First-principles data

With PBE, we obtain for ZrCu2Ag in Fm-3m a crystal density of 8.527 g/cm^3, an avg. NN distance rNN of 2.743 Å, an a-axis lattice constant of 6.334 Å and a mean bond length between the Ag site and its 8 nearest neighbours of 2.743 Å.

Calculations on CdZn5S6 in P3m1 (+2% isotropic strain within the (0001) plane) with Stillinger-Weber (force field) yield a strain energy of 6.667 meV per atom and a mean in-plane stress σ∥ (positive = tensile) of 2.705 GPa.